Calculated properties

Calculations on the etch step (*Ge)2Ge(OH)2 + H2O(g) + H2O(g) → (*Ge)Ge(OH)3 + *GeH + H2O(g) (H2O breaking the Ge-Ge back bond, with a second H2O as the proton's relay; once the site has reacted with 1 H2O) on hydrogen-terminated germanium (111) with one Ge-H bond per top-layer atom (1.25 nm² surface cell) with r2SCAN+rVV10 yield a Ge-O distance at the transition state (a bond that the reaction forms) of 1.83 Å, a O-H distance at the transition state (a bond that the reaction forms) of 1.01 Å, a Ge-H distance at the transition state (a bond that the reaction forms) of 1.82 Å, an O-H distance at the TS (shorter of the two bonds cleaved) of 1.26 Å, an O-H bond length at the saddle point, longer of two broken bonds of 1.64 Å and a scissile Ge–Ge bond length in the transition-state geometry of 3.85 Å.